{"formula": "NbTa3Si4", "sg": "Pmm2", "xc": "DFT (PBEsol)", "density [g/cm³]": 9.933, "mean distance to the nearest neighbour [Å]": 2.648, "lattice constant a [Å]": 3.216, "lattice constant b [Å]": 7.974, "lattice constant c [Å]": 4.876, "mean distance from the Nb site to its 10 nearest neighbours [Å]": 2.759}
{"formula": "Fe5Co3Mn2", "sg": "P4/mmm, No. 123", "xc": "DFT-LDA", "density [g/cm³]": 9.058, "mean distance to the nearest neighbour [Å]": 2.373, "lattice constant a [Å]": 2.722, "lattice constant c [Å]": 14.00, "mean distance from the Mn site to its 14 nearest neighbours [Å]": 2.532}
{"formula": "Ba2HfRuO6", "sg": "Fm-3m", "case": "+0.75% uniaxial strain along [001]", "xc": "DFT (r2SCAN)", "density [g/cm³]": 7.912, "mean distance to the nearest neighbour [Å]": 2.192, "shortest distance from Hf to its first shell of neighbours [Å]": 2.067, "longest distance from Hf to its first shell of neighbours [Å]": 2.084, "mean transverse strain [%]": -0.164}
{"formula": "Co", "sg": "Fm-3m, No. 225", "xc": "DFT-LDA", "remark": "doubtful", "density [g/cm³]": 9.767, "lab value": "density 8.8 g/cm³ (fcc, 298 K)"}
{"formula": "ordered AlAs0.5Sb0.5", "sg": "F-43m, No. 216", "case": "(001) plane strained biaxially by -1%", "xc": "DFT (PBEsol)", "density [g/cm³]": 4.036, "mean distance to the nearest neighbour [Å]": 2.521, "shortest distance from Al to its first shell of neighbours [Å]": 2.486, "longest distance from Al to its first shell of neighbours [Å]": 2.631, "strain normal to the (001) plane [%]": 0.995}
{"formula": "LaAgO2", "sg": "P-6m2, No. 187", "xc": "DFT (PBE)", "density [g/cm³]": 6.286, "mean distance to the nearest neighbour [Å]": 2.406, "lattice constant a [Å]": 4.203, "lattice constant c [Å]": 4.813, "mean distance from the Ag site to its 5 nearest neighbours [Å]": 2.419}
{"formula": "Na3SbAs2Br2", "sg": "Fmm2, No. 42", "xc": "DFT (PBEsol)", "density [g/cm³]": 4.048, "mean distance to the nearest neighbour [Å]": 2.789, "lattice constant a [Å]": 9.261, "lattice constant b [Å]": 12.27, "lattice constant c [Å]": 7.227, "mean distance from the Br site to its 6 nearest neighbours [Å]": 2.992}
{"formula": "MnFe2CoNi8", "sg": "P4mm, No. 99", "xc": "DFT (PBE)", "density [g/cm³]": 8.579, "mean distance to the nearest neighbour [Å]": 2.499, "lattice constant a [Å]": 3.541, "lattice constant c [Å]": 10.73, "mean distance from the Co site to its 12 nearest neighbours [Å]": 2.508}
{"formula": "Fe4C", "sg": "Pm-3m, No. 221", "case": "ferromagnetic", "xc": "DFT-LDA", "density [g/cm³]": 7.888}
{"formula": "MgHfP2", "sg": "R-3m, No. 166", "xc": "DFT-LDA", "density [g/cm³]": 6.164, "mean distance to the nearest neighbour [Å]": 2.603, "lattice constant a [Å]": 3.669, "lattice constant c [Å]": 18.35, "mean distance from the P site to its 6 nearest neighbours [Å]": 2.613}
{"formula": "In6GeS", "sg": "P-6m2", "xc": "DFT (PBE)", "density [g/cm³]": 5.241, "mean distance to the nearest neighbour [Å]": 2.747, "lattice constant a [Å]": 4.883, "lattice constant c [Å]": 12.18, "mean distance from the Ge site to its 2 nearest neighbours [Å]": 2.771}
{"formula": "B1 InAs", "case": "-1.6% [110] uniaxial strain", "xc": "DFT (PBEsol)", "density [g/cm³]": 7.009, "mean distance to the nearest neighbour [Å]": 2.819, "shortest distance from In to its first shell of neighbours [Å]": 2.819, "longest distance from In to its first shell of neighbours [Å]": 2.829, "mean transverse strain [%]": 0.536, "lab value": "unstrained InAs (zincblende, F-43m): density 5.667 g/cm³"}
{"formula": "Si2GeP4", "sg": "P21/m", "xc": "DFT (PBEsol)", "density [g/cm³]": 2.748, "mean distance to the nearest neighbour [Å]": 2.259, "lattice constant a [Å]": 9.639, "lattice constant b [Å]": 3.702, "lattice constant c [Å]": 9.822, "β of the conventional cell [°]": 119.4}
{"formula": "ordered W0.5Mo0.5N", "sg": "P-3m1, No. 164", "xc": "DFT (PBE)", "remark": "doubtful: the cells may differ in a second way, such as a distortion that only some of them made, so their differences needn't come from the stated change", "density [g/cm³]": 12.61, "mean distance to the nearest neighbour [Å]": 2.184}
{"formula": "HfNb2TaSi4", "sg": "Pmm2", "xc": "DFT (PBE)", "density [g/cm³]": 8.322, "mean distance to the nearest neighbour [Å]": 2.631, "lattice constant a [Å]": 3.569, "lattice constant b [Å]": 7.685, "lattice constant c [Å]": 4.784, "mean distance from the Hf site to its 10 nearest neighbours [Å]": 2.835}
{"formula": "In", "sg": "Im-3m, No. 229", "xc": "DFT (PBE)", "density [g/cm³]": 6.882, "mean distance to the nearest neighbour [Å]": 3.302, "lattice constant a [Å]": 3.812, "mean distance from the In site to its 8 nearest neighbours [Å]": 3.302, "lab value": "In (distorted ccp, I4/mmm): density 7.31 g/cm³"}
{"formula": "hcp Fe", "xc": "DFT-LDA", "density [g/cm³]": 9.688, "mean distance to the nearest neighbour [Å]": 2.359, "lattice constant a [Å]": 2.409, "lattice constant c [Å]": 3.810, "shortest distance from Fe to another atom [Å]": 2.359, "lab value": "Fe (α, bcc, Im-3m): density 7.87 g/cm³ (298 K)"}
{"formula": "Al2CH2", "sg": "I-4m2, No. 119", "xc": "DFT (PBEsol)", "density [g/cm³]": 1.782, "mean distance to the nearest neighbour [Å]": 1.808, "lattice constant a [Å]": 3.702, "lattice constant c [Å]": 9.247, "mean distance from the Al site to its 5 nearest neighbours [Å]": 1.899}
{"formula": "rock-salt AlAs", "sg": "Fm-3m", "xc": "DFT (PBEsol)", "density [g/cm³]": 4.674, "mean distance to the nearest neighbour [Å]": 2.626, "lattice constant a [Å]": 5.252, "mean distance from the Al site to its 6 nearest neighbours [Å]": 2.626, "lab value": "AlAs (zincblende, F-43m): density 3.7 g/cm³ (298 K)"}
{"formula": "HfZrTa2O8", "sg": "Pmmm, No. 47", "xc": "DFT (PBE)", "density [g/cm³]": 8.398, "mean distance to the nearest neighbour [Å]": 2.064, "lattice constant a [Å]": 3.132, "lattice constant b [Å]": 6.920, "lattice constant c [Å]": 6.930, "mean distance from the Ta site to its 6 nearest neighbours [Å]": 2.075}
{"formula": "Sr2TiHfO6", "sg": "I4/m, No. 87", "xc": "DFT (PBE)", "density [g/cm³]": 6.331, "mean distance to the nearest neighbour [Å]": 2.121, "lattice constant a [Å]": 5.668, "lattice constant c [Å]": 8.125, "mean distance from the Hf site to its 6 nearest neighbours [Å]": 2.082}
{"formula": "NbHfTe4", "sg": "P-6m2, No. 187", "xc": "rev-vdW-DF2", "density [g/cm³]": 7.581, "mean distance to the nearest neighbour [Å]": 2.852, "lattice constant a [Å]": 3.777, "lattice constant c [Å]": 13.86, "mean distance from the Hf site to its 6 nearest neighbours [Å]": 2.877}
{"formula": "Pt2S2SeTe", "sg": "P3m1, No. 156", "xc": "rVV10", "density [g/cm³]": 8.384, "mean distance to the nearest neighbour [Å]": 2.589, "lattice constant a [Å]": 3.648, "lattice constant c [Å]": 22.71, "mean distance from the Pt site to its 6 nearest neighbours [Å]": 2.597}
{"formula": "Fe5Mn3", "sg": "Cmmm", "xc": "DFT (PBE)", "remark": "doubtful", "density [g/cm³]": 8.113, "mean distance to the nearest neighbour [Å]": 2.438, "lattice constant a [Å]": 5.651, "lattice constant b [Å]": 8.083, "lattice constant c [Å]": 3.979, "mean distance from the Mn site to its 8 nearest neighbours [Å]": 2.455}
{"formula": "Pb3N2P2", "sg": "Pm, No. 6", "xc": "DFT (PBE)", "density [g/cm³]": 7.175, "mean distance to the nearest neighbour [Å]": 2.341, "lattice constant a [Å]": 8.941, "lattice constant b [Å]": 3.772, "lattice constant c [Å]": 10.21, "β of the conventional cell [°]": 107.0}
{"formula": "Li3PS2Se2", "sg": "P2_1, No. 4", "xc": "DFT (PBE)", "density [g/cm³]": 2.603, "mean distance to the nearest neighbour [Å]": 2.265, "lattice constant a [Å]": 6.388, "lattice constant b [Å]": 8.481, "lattice constant c [Å]": 6.450, "β of the conventional cell [°]": 90.73}
{"formula": "CsInSn2O6", "sg": "P4/mmm, No. 123", "xc": "DFT (PBE)", "density [g/cm³]": 6.851, "mean distance to the nearest neighbour [Å]": 2.207, "lattice constant a [Å]": 4.163, "lattice constant c [Å]": 8.126, "mean distance from the Sn site to its 6 nearest neighbours [Å]": 2.084}
{"formula": "Y2O3", "sg": "R-3c, No. 167", "xc": "DFT (PBEsol)", "density [g/cm³]": 5.251, "mean distance to the nearest neighbour [Å]": 2.224, "lattice constant a [Å]": 5.753, "lattice constant c [Å]": 14.95, "shortest distance from Y to another atom [Å]": 2.224, "lab value": "Y2O3 (cubic, Ia-3): density 5.03 g/cm³ (theoretical density)"}
{"formula": "ScOBiS2", "sg": "P4/nmm, No. 129", "xc": "PBE+D3(BJ)", "density [g/cm³]": 5.606, "mean distance to the nearest neighbour [Å]": 2.413, "lattice constant a [Å]": 3.773, "lattice constant c [Å]": 13.90, "mean distance from the Sc site to its 4 nearest neighbours [Å]": 2.127}
{"formula": "rock salt ZnO", "xc": "DFT (PBEsol)", "remark": "doubtful", "density [g/cm³]": 6.923, "lab value": "density 6.91 g/cm³ (rock salt)"}
{"formula": "LiSbS2", "sg": "I41/amd", "xc": "DFT (r2SCAN)", "density [g/cm³]": 3.986, "mean distance to the nearest neighbour [Å]": 2.706, "lattice constant a [Å]": 5.411, "lattice constant c [Å]": 10.97}
{"formula": "Cd3Sn3SSe5", "sg": "P3m1, No. 156", "xc": "DFT (PBE)", "density [g/cm³]": 4.711, "mean distance to the nearest neighbour [Å]": 2.728, "lattice constant a [Å]": 4.309, "lattice constant c [Å]": 24.56, "mean distance from the Sn site to its 4 nearest neighbours [Å]": 2.938}